First-principles data

We ran PBEsol on CuSnO3 (C2/m) and found that its theoretical density is 6.243 g/cm^3, its mean distance to the closest neighbouring atom is 1.977 Å, its length of lattice vector a is 11.20 Å, its unit-cell parameter b is 3.237 Å, its unit-cell parameter c is 7.210 Å and its lattice parameter β (conventional cell) is 110.5 °.

When WReS3Se (P3m1) is calculated with PBE+D3(BJ), the theoretical density is 8.552 g/cm^3, the mean distance to the closest neighbouring atom is 2.421 Å, the length of lattice vector a is 3.138 Å, the unit-cell parameter c is 12.42 Å and the mean bond length between the W site and its 6 nearest neighbours is 2.406 Å.

When SrSnO3 (Imma) is calculated with PBE, the theoretical density is 6.130 g/cm^3, the mean distance to the closest neighbouring atom is 2.172 Å, the length of lattice vector a is 5.791 Å, the unit-cell parameter b is 8.156 Å, the unit-cell parameter c is 5.835 Å and the smallest separation between any tin atom and another atom is 2.090 Å. Experiment gives SrSnO3 (orthorhombic, Pnma) a density of 6.56 g/cm³ (powder, X-ray density).

When SnPF (P3m1) is calculated with PBE+D3(BJ), the theoretical density is 4.609 g/cm^3, the mean distance to the closest neighbouring atom is 2.514 Å, the length of lattice vector a is 3.838 Å, the unit-cell parameter c is 4.765 Å and the mean bond length between the P site and its 3 nearest neighbours is 2.493 Å.

When Cu2CdSnO4 (P4mm) is calculated with PBE, the theoretical density is 5.635 g/cm^3, the mean distance to the closest neighbouring atom is 2.038 Å, the length of lattice vector a is 3.884 Å, the unit-cell parameter c is 8.248 Å and the mean bond length between the Cu site and its 4 nearest neighbours is 1.975 Å.

When CuCl (I4_1/amd) is calculated with PBEsol, the theoretical density is 4.067 g/cm^3, the mean distance to the closest neighbouring atom is 2.125 Å, the length of lattice vector a is 6.050 Å and the mean bond length between the Cu site and its 2 nearest neighbours is 2.125 Å. Measurements on CuCl (γ, zincblende, F-43m) find a density of 4.14 g/cm³.

When Pb4Ge2Se4TeS (Amm2) is calculated with PBEsol, the theoretical density is 7.399 g/cm^3, the mean distance to the closest neighbouring atom is 2.803 Å, the length of lattice vector a is 5.992 Å, the unit-cell parameter b is 5.995 Å, the unit-cell parameter c is 18.11 Å and the mean bond length between the Ge site and its 6 nearest neighbours is 2.950 Å.

We ran PBE on MgMnO2 (Cm) and found that its theoretical density is 3.658 g/cm^3, its mean distance to the closest neighbouring atom is 1.993 Å, its length of lattice vector a is 5.638 Å, its unit-cell parameter b is 3.331 Å, its unit-cell parameter c is 5.377 Å and its lattice parameter β (conventional cell) is 90.30 °.

We ran PBE+D3(BJ) on Y5AsSe3Te3 (P3m1) and found that its theoretical density is 5.616 g/cm^3, its mean distance to the closest neighbouring atom is 2.874 Å, its length of lattice vector a is 4.144 Å, its unit-cell parameter c is 22.65 Å and its average distance from the Y site to its first coordination shell is 3.033 Å.

When PbTiO3 (Amm2) is calculated with PBE, the theoretical density is 7.704 g/cm^3, the mean distance to the closest neighbouring atom is 1.982 Å, the length of lattice vector a is 3.912 Å, the unit-cell parameter b is 5.697 Å, the unit-cell parameter c is 5.862 Å and the mean bond length between the Ti site and its 6 nearest neighbours is 2.033 Å. Measurements on PbTiO3 (P4mm) find a density of 7.9 g/cm³ (single crystal).

When Cu6AlGe (Pmm2) is calculated with PBEsol, the theoretical density is 8.261 g/cm^3, the mean distance to the closest neighbouring atom is 2.557 Å, the length of lattice vector a is 4.164 Å, the unit-cell parameter b is 5.170 Å, the unit-cell parameter c is 4.490 Å and the mean bond length between the Ge site and its 12 nearest neighbours is 2.578 Å.

When Co3PdSi4 (R3) is calculated with PBE, the theoretical density is 7.005 g/cm^3, the mean distance to the closest neighbouring atom is 2.349 Å, the length of lattice vector a is 6.389 Å, the unit-cell parameter c is 7.957 Å and the mean bond length between the Pd site and its 13 nearest neighbours is 2.624 Å.

When Ge3C (P-4m2) is calculated with PBEsol, the theoretical density is 5.654 g/cm^3, the mean distance to the closest neighbouring atom is 2.191 Å, the length of lattice vector a is 3.622 Å, the unit-cell parameter c is 10.29 Å and the mean bond length between the C site and its 4 nearest neighbours is 2.090 Å.

We ran r2SCAN on Ir3Ga (Pm-3m) and found that its theoretical density is 18.76 g/cm^3, its mean distance to the closest neighbouring atom is 2.725 Å, its length of lattice vector a is 3.853 Å and its mean bond length between the Ga site and its 12 nearest neighbours is 2.725 Å.

When Hf5CP4 (R-3m) is calculated with PBEsol, the theoretical density is 10.47 g/cm^3, the mean distance to the closest neighbouring atom is 2.509 Å, the length of lattice vector a is 3.547 Å, the unit-cell parameter c is 44.91 Å and the mean bond length between the P site and its 6 nearest neighbours is 2.582 Å.

When ZnInAl (P4mm) is calculated with PBEsol, the theoretical density is 5.780 g/cm^3, the mean distance to the closest neighbouring atom is 2.687 Å, the length of lattice vector a is 3.103 Å, the unit-cell parameter c is 6.181 Å and the mean bond length between the In site and its 9 nearest neighbours is 2.983 Å.

When InGa2P3 (P3m1) is calculated with PBEsol, the theoretical density is 4.404 g/cm^3, the mean distance to the closest neighbouring atom is 2.380 Å, the length of lattice vector a is 3.946 Å, the unit-cell parameter c is 9.708 Å and the mean bond length between the P site and its 4 nearest neighbours is 2.422 Å.

We ran r2SCAN on Si3P4 (Fd-3m) and found that its theoretical density is 2.893 g/cm^3, its mean distance to the closest neighbouring atom is 2.317 Å, its length of lattice vector a is 9.850 Å and its mean bond length between the P site and its 4 nearest neighbours is 2.353 Å.

We ran PBE on Ta4WC5 (R-3m) and found that its theoretical density is 14.54 g/cm^3, its mean distance to the closest neighbouring atom is 2.221 Å, its length of lattice vector a is 3.150 Å, its unit-cell parameter c is 38.58 Å and its mean bond length between the Ta site and its 6 nearest neighbours is 2.234 Å.

We ran r2SCAN on HfZrS2Se2 (P1) (P1 ordered phase, 50% dissimilar pairs) and found that its theoretical density is 4.221 g/cm^3, its mean distance to the closest neighbouring atom is 2.431 Å, its length of lattice vector a is 6.864 Å, its unit-cell parameter b is 6.875 Å and its unit-cell parameter c is 8.450 Å.

When MgCu2ZrO4 (P-6m2) is calculated with PBE, the theoretical density is 5.077 g/cm^3, the mean distance to the closest neighbouring atom is 2.074 Å, the length of lattice vector a is 3.672 Å, the unit-cell parameter c is 8.589 Å and the mean bond length between the Zr site and its 5 nearest neighbours is 2.107 Å.

We ran PBEsol on Ni4AgCuIn2 (Pm) and found that its theoretical density is 9.792 g/cm^3, its mean distance to the closest neighbouring atom is 2.557 Å, its length of lattice vector a is 5.324 Å, its unit-cell parameter b is 4.303 Å, its unit-cell parameter c is 5.383 Å and its lattice parameter β (conventional cell) is 119.0 °.

We ran PBEsol on Cs2ScAgCl6 (P4/mmm) (P4/mmm ordered phase, 67% dissimilar pairs) and found that its theoretical density is 3.753 g/cm^3 and its mean distance to the closest neighbouring atom is 2.709 Å.

We ran rev-vdW-DF2 on TaWSe4 (P2/m) and found that its theoretical density is 8.911 g/cm^3, its mean distance to the closest neighbouring atom is 2.574 Å, its length of lattice vector a is 5.856 Å, its unit-cell parameter b is 3.391 Å, its unit-cell parameter c is 6.388 Å and its lattice parameter β (conventional cell) is 90.27 °. When W0.50Ta0.50Se2 (alloy, CdCl2 type, R-3m) is measured, the density is 8.999 g/cm³ (powder, X-ray density).